Computed values

PET-OMat-S (machine-learned potential) predicts that Ni3Ag2Cu [P3m1] has a lowest optical phonon at the zone centre (negative if imaginary) of 24.12 cm⁻¹.
RPBE gives Mo2SbS2 [P21/m] (-1% biaxial strain in the (001) plane) a density of states within about 0.2 eV of the Fermi level of 0.330 states/eV per atom.